Calculated properties

r²SCAN predicts that defect complex V_O + 2 F near the heterointerface of an amorphous HfO2 film on amorphous SiO2 (2.7 Å from interface 1 on the amorphous HfO2 side) (remark: one site in one model; includes a wider rearrangement of the stack; not checked against measurements) has an E_B (positive = exothermic binding) from 2 atomic F, same charge 0 on both sides of the reaction of 12.72 eV and a binding energy of 2 F relative to free atoms (positive = bound), with the Fermi level at the conduction band minimum of amorphous HfO2 of 12.72 eV.